DFT results

Calculations on the oxygen–chlorine complex (O_i–Cl_C) in 4H-SiC (4H polytype, charge 0, spin 1/2, on the quasi-cubic site of C, about Cs symmetry, nucleus: C with 4 Si at 1.87 to 1.89 Å, 4.34 Å from the atom with the most spin, mean of 2 alike) with r²SCAN on HSE06 geometries (remark: in a test radical the isotropic part was over 25% off the all-electron value) yield a ¹³C Fermi contact term a of 32.0 MHz and an anisotropic ¹³C HFC A_aniso (A∥ = A_iso + 2A_aniso) of 1.06 MHz.